Compound  Symmetry  Case  Method  Work function [eV]
MnCu4S5  I-4  (100) surface, 8.1 Å film  DFT-r2SCAN  5.95